HSE run on CoRh2Zn (space group Cmmm), on the lattice of IrRh2Zn finished: density of states N(E) averaged over approximately EF ± 0.2 eV = 0.494 states/eV per atom, spin polarization near EF = -47.24 %, largest atomic spin magnetic moment = 2.338 Bohr magnetons
WC run on CaAgZn2 (space group R3m) finished: density of states N(E) averaged over approximately EF ± 0.2 eV = 0.464 states/eV per atom, average Fermi velocity = 7.428 10⁵ m/s
GGA-PBEsol run on PtTiGa (space group P63/mmc) finished: density of states N(E) averaged over approximately EF ± 0.2 eV = 1.020 states/eV per atom
HSE run on V2Cr3 (space group I4/mmm) finished: density of states N(E) averaged over approximately EF ± 0.2 eV = 0.524 states/eV per atom, c11 = 492.7 GPa, c12 = 138.3 GPa, c13 = 152.5 GPa, c33 = 455.9 GPa, c44 = -115.5 GPa